Within PBEsol+DMFT, rhombohedral zinc manganese chromium oxide (ZnMn2CrO6) in R3, rhombohedral is found to have a calculated E_g of 0.34 eV.
tetragonal beryllium copper indium telluride (Be2CuInTe4) in I-42m, tetragonal was studied in LDA, where its calculated E_g equals 0.68 eV.
Within r²SCANh, monoclinic In4PAsSb2 in C2, monoclinic is found to have a calculated E_g of 0.64 eV.
ZrSeTe in P3m1 (+1.2% biaxial strain in the (0001) plane) was studied in HSE06, where its calculated E_g equals 0.00 eV.
trigonal tin cadmium selenide (SnCdSe2) in P3m1, trigonal was studied in B1WC, where its calculated E_g equals 1.00 eV.
Within rVV10, C10H8Cl2CuI2N2 in P-1 (+0.5% uniaxial strain along [100]) is found to have a calculated E_g of 0.58 eV.
cubic yttrium copper oxide (YCuO3) in Pm-3m, cubic was studied in TPSS, where its calculated E_g equals 0.00 eV.
tetragonal potassium tungsten oxide (K4WO5) in I4, tetragonal was studied in TASK, where its calculated E_g equals 4.81 eV.
Ta5Ga6 in Cmmm (at 10 GPa) was studied in r2SCAN, where its calculated E_g equals 0.00 eV.
hexagonal gold sulfide (AuS) in P6_3/mmc, hexagonal was studied in PBEsol+D3(BJ), where its calculated E_g equals 0.00 eV.
Within PBEsol, orthorhombic barium lead titanium oxide (BaPbTi2O6) in Amm2, orthorhombic is found to have a calculated E_g of 2.21 eV.
orthorhombic barium bismuth arsenide (Ba3BiAs4) in Immm, orthorhombic was studied in HISS, where its calculated E_g equals 0.00 eV.
Zr2Pt2S7Se in Cm (at 4 GPa) was studied in PBEsol, where its calculated E_g equals 0.19 eV.
TiNbCr2N4 in Pmm2 (at 4.5 GPa) was studied in PBEsol, where its calculated E_g equals 0.00 eV.
Within r²SCAN+D3(BJ), monoclinic ClI in P2_1/c, monoclinic is found to have a calculated E_g of 0.00 eV.
Within evGW@r²SCAN, tetragonal titanium tin sulfide (TiSnS4) in P-4m2, tetragonal is found to have a calculated E_g of 1.85 eV.
trigonal Ir-Co-Cu-Al compound IrCoCu2Al6 in P3m1, trigonal (+4.5% shear strain between [0001] and [1-100]) was studied in mBEEF, where its calculated E_g equals 0.00 eV.
Measurements on unstrained Al2SiO5 (kyanite, P-1) find a band gap of 9.4 eV (300 K, normal-incidence specular reflectance). kyanite (Al2SiO5) (+1.5% uniaxial strain along [010]) was studied in HSE06, where its calculated E_g equals 7.64 eV.
Within HSE06, trigonal Pd-Au-Bi compound PdAuBi2 in P-3m1, trigonal (at 2 GPa) is found to have a calculated E_g of 0.00 eV.
Zr4Ni5Pt3Sn4 in P-43m was studied in PBEsol, where its calculated E_g equals 0.00 eV.
Within HSE06+D3, NbOCl2 in C2/m is found to have a calculated E_g of 1.69 eV.
tetragonal AgSbF4 in P4/mmm, tetragonal was studied in HSE06, where its calculated E_g equals 3.09 eV.
Within LDA, cubic Y3SiN in Pm-3m, cubic is found to have a calculated E_g of 0.00 eV.
hexagonal mercury cobalt sulfide (HgCoS2) in P6_3/mmc, hexagonal was studied in HSE06, where its calculated E_g equals 0.00 eV.
Ga3AlTeSe3 in P3m1 (at 4 GPa) was studied in r²SCAN+D3(BJ), where its calculated E_g equals 0.71 eV.
Within optB88-vdW, C5As4 in R3c is found to have a calculated E_g of 1.83 eV.
tetragonal Sc-Ta-Ru-In compound ScTaRuIn in P4mm, tetragonal was studied in PBEsol, where its calculated E_g equals 0.00 eV.
As measured, Cu2Te (phase not stated) has an optical gap of 1.08 eV. Cu2Te in Cmcm was studied in r²SCAN+D4+SOC, where its calculated E_g equals 0.00 eV.
Within LDA, RhN2 in Pnnm (+0.8% uniaxial strain along [010]) is found to have a calculated E_g of 0.00 eV.
Within HSE12s, trigonal Cr3W3C2N4 in P3m1, trigonal is found to have a calculated E_g of 0.00 eV.
rhombohedral thallium gallium fluoride (TlGaF6) in R-3, rhombohedral (on the lattice of InGaF6) was studied in DD-r²SCANH, where its calculated E_g equals 7.27 eV.
Within SCAN+rVV10, CsNaOsO4 in I-4 (+2% uniaxial strain along [001]) is found to have a calculated E_g of 1.30 eV.